Calculations on ZnAg2GeTe4 [I-4] with a fit to the RPA's screening (on r2SCAN's bands) yield an inverse screening length μ of 1.15 Å⁻¹.
Calculations on the (510) surface of Zr5S2 [C2/c] with the study of adsorption in BEEF-vdW (on RPBE's structures) yield a BEEF-vdW ensemble uncertainty in the H adsorption energy of 0.11 eV.
With HSEsol, we obtain for Ga15BiTe8Se32 [I-4] a mean atomic volume of 25.8 Å3/atom.
With r2SCAN+rVV10, we obtain for Pt5Pr [P6/mmm] (remark: 4f moments left out) a magnetization M of 0.00 Bohr magnetons per atom.
With HSE06, we obtain for ZrOSe [P2_13] a calculated smallest valence-to-conduction band separation at the same k-point of 3.62 eV and a calculated energy gap including spin-orbit interaction of 2.80 eV.
With r2SCAN+U, we obtain for Au2BaO4 [I4_1/a] a G-modulus of 34 GPa and a Young's modulus E of 92 GPa.
Calculations on the Rb2S2(10-10) surface [P-62m] with the study of adsorption in HSE06 (starting from r2SCAN+rVV10's structures) yield a HSE06 adsorption energy of H of 0.53 eV.
With r²SCAN, we obtain for the (210) surface of VCoGe [Pnma] a surface energy γ of 1.90 J m⁻².
With r2SCAN+rVV10, from the elastic constants, we obtain for Bi2AuRb [P2/m] a v_L (polycrystal) of 1.97 km s⁻¹, a polycrystalline transverse sound velocity of 1.02 km s⁻¹ and a Θ_D (elastic) of 92 K.
With r2SCAN+U, scaled to measurement, we obtain for Ta4SrO11 [P6_322] an E_em(Mn²⁺) from r²SCAN+U of 2.08 eV.
With r²SCAN, we obtain for the Cu5Pd5La2(110) surface [Pmmm] a surface energy γ of 1.51 J m⁻².
Calculations on Gd2PI2 [P-3m1] with r2SCAN+rVV10 yield an energy of exfoliation of 14.9 meV/Å² and an exfoliation energy E_exf (dispersion term omitted) of 2.35 meV/Å².
Calculations on a neutral Te vacancy in Cu2AgSbTe4 [I-42m] (under tellurium-rich conditions) with r2SCAN+rVV10 yield an E_form of 1.12 eV.
With the study of adsorption in HSE06+D4 (starting from r2SCAN's structures), we obtain for the PtBaAs2(010) surface [Cmcm] a ΔE_H* (HSE06+D4) of -0.65 eV, a ΔE_S* (HSE06+D4) of -1.90 eV and a HSE06+D4 adsorption energy difference (H minus S) of 1.26 eV.
Calculations on Ga16BiAs11P4 [I-42m] with r2SCANh yield a calculated energy gap including spin-orbit interaction of 1.27 eV, a volumetric mass density of 5.26 g/cm3 and an energy above the convex hull of competing phases of 23 meV per atom.
With r2SCAN+rVV10, we obtain for AlCu2Tm6 [Immm] an elongation of the Wulff polyhedron of 1.02, a flatness of the equilibrium crystal habit of 1.01, a percentage area of the main crystallographic form in the equilibrium habit of 17 %, a ⟨γ⟩_Wulff of 1.45 J m⁻², a formation energy of a 5 nm nanoparticle of 0.008 eV/atom and an ECS sphericity of 0.98.